Task: estimate the rev-vdW-DF2 result for the band of the Si-H stretch of SiH bonded to three Si (one mode per cell) at the reacting site after the step Si-H* + HfBr4 → Si-HfBr3* + HBr on H-terminated Si(100)-(2×1) (one H per dimer atom) (1.2 nm² cell) (remark: not checked against measurements; the product may have lower forms).
Answer: out-of-plane IR intensity per cell 6.7 km/mol

Task: estimate the RPA@PBEsol//r2SCAN+rVV10 result for HfCl4 adsorbed on bare monoclinic HfO2(001) (coverage 0.95 per nm², intact) (remark: not checked against measurements; partly dissociated, with a bond stretched by over 18%; the surface is metastable, as it has a lower form; a bond of the surface opens).
Answer: E_ads (negative for stable adsorption) -4.22 eV

Task: estimate the scalar-relativistic r2SCAN result for a free pair of neutral carbon and molybdenum atoms (lowest electronic state found, relative to the separate atoms) (remark: not checked against measurements).
Answer: V(r = 0.9 Å) 58.52 eV, V(r = 1 Å) 31.34 eV, V(r = 1.1 Å) 15.51 eV, V(r = 1.2 Å) 6.256 eV, V(r = 1.3 Å) 0.860 eV and V(r = 1.4 Å) -2.202 eV

Task: estimate the HSE06 on r2SCAN geometries result for an O atom (bonded to 2 In and 1 Zn at 1.91 to 2.10 Å) in amorphous In-Zn oxide (In:Zn = 5:1) (defect-free, quenched sample 1) (remark: such values missed their lab check; a learned potential made the glass).
Answer: electric quadrupole coupling constant C_Q of the O-17 nucleus 4.40 MHz

Q: What does rev-vdW-DF2 give for the reaction CCCH2CH(O)O* → CCCH2CHO* + O* on W(110) (remark: this method missed its lab check)?
A: The intrinsic activation energy of the surface step, from the adsorbed reactant is 0.52 eV.

Task: estimate the DFT-PBEsol result for the band of the umbrella of CH3 bonded to N (mixed with the antisymmetric deformation of CH3 bonded to N; the lower in wavenumber of 2 such; one mode per cell) at the reacting site after the step SiMe3(NMe2) → SiMe3* + NMe2* on bare AlN(10-10) (0.9 nm² cell) (remark: not checked against measurements; the product may have lower forms; rough, from few k-points).
Answer: sum of the two in-plane components of the infrared intensity per cell 5.0 km/mol

Task: estimate the transition-state theory on r2SCAN+rVV10 result for the reaction O-[C4H12NSi]* + Ru(EtCp)2 → O-Ru(EtCp)* + [C4H12NSi]EtCp (Ru(EtCp)2 = bis(ethylcyclopentadienyl)ruthenium) at a full inhibitor layer of bis(dimethylamino)dimethylsilane (bound by SiMe2(NMe2)2 + H* → SiC4H12N* + C2H7N; 1.8 per nm²) on amorphous Al2O3 with 7.2 OH per nm² (1.11 nm² cell, gas at 10 Pa) (remark: not checked against measurements; from a constrained structure, not a true saddle; one patch of a glass that a learned potential made; the final products' energy is unknown; the slab has a lower form; with estimated vibrations).
Answer: lg(r_net / s⁻¹) per site, competing pathways excluded, T = 150 °C -67.1, lg(r_net / s⁻¹) per site, competing pathways excluded, T = 250 °C -54.7 and lg(r_net / s⁻¹) per site, competing pathways excluded, T = 350 °C -46.3

Task: estimate the r2SCAN+rVV10 result for monoclinic (P21/c) Hf0.5Zr0.5O2 with Sc on 12.5% of the cation sites and Nb on 12.5% of the cation sites (stress-free, one quasi-random Hf12Zr12Sc4Nb4O64 cell).
Answer: mean Bader charge on Sc atoms 2.12 e, mean Bader charge on Hf atoms 2.72 e, mean Bader charge on Zr atoms 2.68 e, mean Bader charge on Nb atoms 2.88 e and mean Bader charge on O atoms -1.32 e